Within GGA-PBEsol, the (10-10) surface of SrMgAl4 (space group P6/mmm) (8.0 Å film) (remark: doubtful) is found to have a density of electronic states g(E) within roughly 0.2 eV on either side of the Fermi level of 0.518 states/eV per atom.

Within SCAN, V(I)[0] (site 3 of 3) in TlIn4I5 (space group R-3m, No. 166) (30-atom cell, chemical potentials of the pure elements) (remark: doubtful: it includes the strain energy of another functional's geometry) is found to have a formation enthalpy of 2.82 eV.

Within GGA-PBEsol, a (110) film of Ti2NbCo (about 8 Å thick (on the ordered crystal's own axes), with Fe for the outermost Co) is found to have a theoretical VBM–CBM gap of 0.00 eV.

Within r2SCAN meta-GGA, L12 NbIr3 is found to have a density of electronic states g(E) within roughly 0.4 eV on either side of the Fermi level of 0.381 states/eV per atom.

Ru2CoNi2Al5 (space group P4mm, No. 99) was studied in HSE06 hybrid DFT, where its density of electronic states g(E) within roughly 0.4 eV on either side of the Fermi level equals 0.246 states/eV per atom.

Within GGA-PBEsol, BaSrZrTaO6 (space group F-43m) is found to have a density of electronic states g(E) within roughly 0.4 eV on either side of the Fermi level of 0.186 states/eV per atom, a G_VRH of 87.84 GPa, an E_Hill of 226.4 GPa, a Γ-point frequency of the computational cell's topmost phonon branch of 791.9 cm^-1, an isotropic Poisson ratio (VRH) of 0.289 and a longitudinal sound velocity v_l (polycrystalline) of 6.433 km s⁻¹.

Within HSE06 hybrid DFT, Pd(Ag) in Ca3Ag2Al7 (space group R-3m, No. 166) (1 of 8 replaced) is found to have a density of electronic states g(E) within roughly 0.4 eV on either side of the Fermi level of 0.330 states/eV per atom.

Within r2SCAN+SOC, Zr6Ga2Al (space group P-62m, No. 189) is found to have a density of electronic states g(E) within roughly 0.2 eV on either side of the Fermi level of 1.081 states/eV per atom.

Within r2SCAN meta-GGA, the (100) surface of Cs2PbBr4 (space group C2/m) (18.7 Å film) is found to have an ionization potential of 5.55 eV.

As(Al) in B2 cobalt aluminide (6.25% As substitution) was studied in PBEsol+DMFT, where its highest long-lived on-site d-electron moment in the paramagnetic (PM) phase equals 0.216 μ_B and its largest instantaneous d-shell magnetic moment equals 1.330 μ_B.

W5RuPt4 (space group P4/mmm, No. 123) was studied in r2SCAN meta-GGA, where its density of electronic states g(E) within roughly 0.2 eV on either side of the Fermi level equals 0.587 states/eV per atom.

Within GGA-PBEsol, the (110) face of Sc2MoMn (space group P4mm, No. 99) (d_slab = 6.4 Å) is found to have a density of electronic states g(E) within roughly 0.2 eV on either side of the Fermi level of 1.008 states/eV per atom.